First-principles data

## ordered AlSe₀.₅S₀.₅ in No. 31, (100) facet, 9.4 Å thick layer
PBE results
conduction band minimum below the vacuum level: 4.14 eV

## MgSiO₃, (001)-cut slab, t ≈ 7 Å, outermost O atoms replaced with Se
HSE06@PBE results
conduction band minimum below the vacuum level: 3.51 eV

## GaAlO₃ in No. 148, (0001) facet, 13.4 Å thick layer
WC results
conduction band minimum below the vacuum level: 3.16 eV

## α-GeTe in R3m, (11-20) surface, 10.4 Å film
HSE06@PBE results
conduction band minimum below the vacuum level: 4.05 eV
expt.: GeTe (R3m): electron affinity = 4.2 eV (2e+20 carriers per cm³, from Al-Al2O3-GeTe junction, tunnelling)

## ordered GeS₀.₂Te₀.₈ in No. 8, (010) facet, 6.2 Å thick layer
PBE results
conduction band minimum below the vacuum level: 4.27 eV

## MgPbO2 in P4mm, sheet, 2 layers
rev-vdW-DF2 results
remark: doubtful
conduction band minimum below the vacuum level: 2.80 eV

## CdHgSeTe in P3m1, (11-20) surface, 4.5 Å film
r2SCAN results
conduction band minimum below the vacuum level: 3.60 eV

## epsilon-GaTe, 2D form, 1 ML
PBE+rVV10L results
conduction band minimum below the vacuum level: 3.84 eV

## Na₃YCl₆ in No. 148, (112̄0) facet, 7.0 Å thick layer
PBEsol results
conduction band minimum below the vacuum level: 2.42 eV

## ordered Ge₀.₄Si₀.₆ in No. 12, (100) facet, H-passivated thin film, t = 5.7 Å
HSE06@PBE results
conduction band minimum below the vacuum level: 3.02 eV

## Ga2PAs in Pmn21, (100) surface, 3.9 Å film
HSE06@PBE results
conduction band minimum below the vacuum level: 3.43 eV

## Sb₃GaSe₂S₂Te₂, 2D form
r2SCAN+D3(BJ) results
remark: doubtful
conduction band minimum below the vacuum level: 4.55 eV

## TiAlN₂ in No. 156, (112̄0) facet, 6.3 Å thick layer
r2SCAN results
conduction band minimum below the vacuum level: 2.93 eV

## SnGe₄Si in No. 156, (112̄0) facet, H-passivated thin film, t = 6.2 Å
r2SCAN+D3(BJ)-ATM results
conduction band minimum below the vacuum level: 3.17 eV

## ordered YSc₁.₅Al₀.₅N₃ in No. 12, (010) facet, 14.6 Å thick layer
rVV10 results
conduction band minimum below the vacuum level: 2.74 eV

## Ag₂Se in No. 63, (100) facet, 9.2 Å thick layer
PBEsol results
conduction band minimum below the vacuum level: 4.19 eV